DFT results

HSE06 predicts that V_O near the m-HfO2(001)/a-SiO2 interface (site bonded to 3 Hf atoms, 5.9 Å on the monoclinic HfO2 side of interface 2) (remark: one site in one model; this method missed its lab check) has a vertical charge-transition level from +1 to 0, measured from the m-HfO2 valence-band maximum of 5.23 eV, a Franck-Condon relaxation energy in charge state 0 after the vertical transition from +1 of 1.05 eV, a vertical charge-transition level from 0 to +1, measured from the m-HfO2 valence-band maximum of 3.02 eV, a Franck-Condon relaxation energy in charge state +1 after the vertical transition from 0 of 1.16 eV and a mass-weighted distortion ΔQ (+1/0) of 3.9 amu^½ Å.